Calculated properties

Formula & Space group & System & Functional & Remark & Result \\
\hline
amorphous oxide of In and Zn in the atomic ratio 1:3 & - & Zn atom (bonded to 5 O; 3.88 Å from the defect) at an O vacancy holding one H (charge +1; as H on metal; the missing O was bonded to 1 In and 3 Zn; nearest metals In at 1.9 Å, Zn at 2.0 Å, Zn at 2.0 Å, Zn at 2.3 Å and Zn at 3.4 Å) & r2SCAN & not checked against measurements; a learned potential made the glass; includes a lasting rearrangement of the glass; without the cell's charged background, about 0.2 eV higher per unit of positive charge; with the core hole its sign may differ & initial-state Zn 1s binding-energy shift (relative to its element's mean in the defect-free film) 0.04 eV; initial-state Zn 1s binding-energy shift (relative to the same atom without the defect) 0.20 eV \\
non-polar orthorhombic (Pbcn) Hf0.5Zr0.5O2 with Sb on 6.25% of the cation sites and compensating vacancies on 1.56% of the O sites & - & stress-free, one quasi-random Hf15Zr15Sb2O63 cell & PBEsol & not checked against measurements & shortest edge of the pseudocubic cell 4.970 Å; middle edge of the pseudocubic cell 5.212 Å; longest edge of the pseudocubic cell 5.679 Å \\
(111) surface of iridium with 25% of its fcc hollows occupied by oxygen in a 2×2 superstructure & - & W atom (in C4O4W; bonded to 4 C, and to O and 2 Ir of the surface) of reacted W(CO)6 (split into C4O4W (on Ir and O) and 2 × CO (on Ir)), adsorption density 0.98 nm⁻² & r²SCAN+rVV10 & other products may be lower & shortest bond length W-C 2.00 Å; longest bond length W-C 2.15 Å; bond length W-O (to the surface) 2.26 Å; shortest bond length W-Ir (to the surface) 2.57 Å; longest bond length W-Ir (to the surface) 2.95 Å; height above the adsorbate-free surface's top heavy atom 1.1 Å \\
gas-phase dissociative ionization e⁻ + GaMe(OAc) → GaMe + OAc⁺ (rearranged) + 2 e⁻ & - & - & B2GP-PLYP-D3(BJ)//ωB97X-D3(BJ) & not checked against measurements & thermochemical threshold energy at 0 K 10.74 eV \\
reaction RuCp2* + O* → Ru(Cp)* + cyclo[CH(O)CHCHCHCH]* on Ru(0001) precovered with 5.0 O per nm² & - & simulation cell of 1.59 nm² in the surface plane & optB88-vdW//rev-vdW-DF2 & the same calculation in rev-vdW-DF2 missed its lab check on clean surfaces' barriers; a lower path, on which other bonds change too, may exist; the barrier may be too low, as DFT didn't follow the whole path; only an estimate, as no saddle converged & activation barrier from the separately adsorbed reactants 1.87 eV \\
the reaction CH3OH* + F* → CH3O* + HF* on Rh(111) & - & - & optB88-vdW//rev-vdW-DF2 & not checked against measurements & reaction energy (each species adsorbed separately) 0.05 eV \\
SiH2I2* on Cu(111) & - & - & optB88-vdW//rev-vdW-DF2 & the same calculation in rev-vdW-DF2 missed its lab check; an adsorbate has partly split; some starts fell apart, so it may be short-lived & adsorption energy (negative if bound) -2.05 eV; formation energy (against HI(g), SiH4(g) and H2(g)) -3.42 eV \\
amorphous SiO2 with 4.1 OH per nm² & - & reaction O-[C6H15Si]* + HfCp(NMe2)3 → O-Hf(C5H5)(NMe2)2* + [C6H15Si]NMe2 (HfCp(NMe2)3 = (cyclopentadienyl)tris(dimethylamido)hafnium) at a full inhibitor layer of butyl(dimethylamino)dimethylsilane (bound by SiMe2(nBu)(NMe2) + H* → SiC6H15* + C2H7N; 2.1 per nm²), 1.45 nm² cell, gas at 10 Pa & transition-state theory on r²SCAN+rVV10 & not checked against measurements; a higher saddle may lie on the way; from a constrained structure, not a true saddle; one patch of a glass that a learned potential made; the slab has a lower form; with estimated vibrations & log10 of the prefactor of the reaction from the adsorbed state in s⁻¹ (250 °C) 10.9; log10 of the rate constant of the reaction from the adsorbed state in s⁻¹ (250 °C) -18.1 \\
silicon (100)-(2×1) with a single bromine on each dimer atom & - & etch step (*Si)2SiBr2 + HBr(g) → (*Si)SiBr3 + *SiH (HBr breaking the Si-Si back bond; once the site has reacted with 1 HBr), lateral cell area of 1.18 nm² & rev-vdW-DF2//r²SCAN+rVV10 & not checked against measurements; includes the strain of a crowded layer & adsorption energy before reaction (negative if bound) -0.22 eV; reaction energy (from the separated reactants to the product) -0.13 eV \\
LiTaO3 & R3c & LiNbO3-type structure, in tension along [10-11], other stresses relaxed & r2SCAN & this method missed its lab check; the functionals may not fail in the same way; in r2SCAN an instability sets in before the peak & ideal tensile strength (first peak of the true stress) 15.8 GPa; ratio of the ideal strength to the Young's modulus 0.066 \\
(501)[010] symmetric tilt grain boundary in θ-CuAl2 & - & - & r2SCAN & may include another fault beside the boundary & shortest Al-Al distance 2.58 Å; shortest Al-Cu distance 2.40 Å; shortest Cu-Cu distance 2.38 Å \\
CsCl-type ScAl(110) with one adsorbed O atom per cell & - & 128 Å² surface cell & r2SCAN & not checked against measurements; the bare face reconstructs in this cell & fraction of reflected electrons that keep their in-plane wavevector 0.82; fraction of electrons reflected into another band 0.08 \\
Mo(NH2)F4* dissociation to Mo(NH)F4* and H* on the Mo/N termination of β-Mo2N(001) & - & - & RPBE//rev-vdW-DF2 & this method puts whole depositions too far uphill & reaction energy (each species adsorbed separately) 0.08 eV \\
gas-phase reaction AlH2Cp → AlH2 + Cp & - & - & ωB97M-V//PBE0-D3(BJ) & not checked against measurements & reaction enthalpy at 298 K 348.6 kJ/mol \\
gas-phase reaction ZnCl(acac) → Zn(acac) + Cl & - & acac: acetylacetonato & PBE0-D3(BJ) & - & Zn-Cl distance to the leaving ligand in the reactant 2.101 Å; total Wiberg-Mayer bond order to the leaving ligand 0.48; relaxed force constant of the bond that breaks 237 N/m; Bader charge on the leaving ligand in the reactant -0.61 e; electronic dissociation energy to unrelaxed fragments 452 kJ/mol \\
amorphous HfO2 (6.7 F nm⁻²) & - & reaction HfCl* + F* + SiCl4(g) → HfCl2* + SiFCl3(g) at a top Hf atom (originally bonded to 5 F and 1 O), lateral cell area of 1.19 nm² & rev-vdW-DF2//r²SCAN+rVV10 & not checked against measurements; a state may be metastable; one patch of a glass that a learned potential made; the surface is metastable, as it has a lower form & reaction energy of the ligand's uptake -0.22 eV \\